Within rMS-RPBEl, α-Sr2VO4 is found to have a D(E) averaged from about 0.2 eV below to about 0.2 eV above E_F of 0.311 states/eV per atom, a degree of spin polarisation around E_F of 97.94 % and a maximum spin magnetic moment on a single atom of 1.010 μ_B.
Within r2SCAN+D3(BJ)-ATM, Sr2TaNbF14 [Pm] is found to have an enthalpy of formation of -3.8 eV atom⁻¹.
Within r2SCAN+rVV10, CoPt8 [I4/mmm] (+1.5% (001) biaxial strain) is found to have a D(E) averaged from about 0.2 eV below to about 0.2 eV above E_F of 1.029 states/eV per atom, a degree of spin polarisation around E_F of -18.65 %, a maximum spin magnetic moment on a single atom of 2.343 μ_B, a strain energy of 5.311 meV atom⁻¹ and an average in-plane stress (σ_xx + σ_yy)/2 (tensile > 0) of 3.741 GPa.
RbNa2Sc3Se6 [Cm] was studied in LAK, where its calculated bandgap energy equals 2.0 eV.